- Co2FeInSe4 (I212121): PBE, unrelaxed mean altermagnetic splitting in PBE 0.050 eV, largest altermagnetic splitting in PBE 0.29 eV, spin polarisation of a current along its best direction in PBE 15 %, largest site moment in PBE 2.86 μB